First-principles data

optB88-vdW predicts that a 2D form of PdPtSTe (R3m, No. 160) (1 monolayer) (remark: doubtful) has a work function of 5.66 eV.
PBEsol gives a slab cut parallel to the (100) plane of HfWNi₄ (~8 Å slab cut parallel to {001} of the tetragonal parent structure, with Fe occupying the outermost Ni sites) a work function of 4.36 eV.
PBE+D3(BJ) gives zinc-blende GaAs (F-43m) (remark: doubtful: it includes the strain energy of another functional's geometry) a formation energy of -0.30 eV per atom. Measurements on it find a formation enthalpy of -17 kcal/mol (298 K).
PBE+D3(BJ) gives a sheet of MoSeTe (P-3m1) (2 layers) a calculated smallest direct gap of 1.314 eV.